crystal & system & method & remark & energy relative to the polar form [meV per 5-atom cell] \\
\hline
α-phase In$_2$Se$_3$ monolayer & in a form with sixfold metals and the middle anion centred (AbCaB), on the polar form's lattice & DFT-r2SCAN & not checked against measurements & 152.19 \\
α-In$_2$Se$_3$-type In$_2$S$_3$ monolayer & in a form with sixfold metals and the middle anion moved towards a lower metal, on its own relaxed lattice & r2SCAN+rVV10 & not checked against measurements & -49.83 \\